Calculated properties

Cs2SnH2Br4 (C2/m), element: Sn
functional: r2SCAN meta-GGA
range of the isomer shifts of ¹¹⁹Sn's sites: 0.00 mm/s
quadrupole splitting of ¹¹⁹Sn: 4.37 mm/s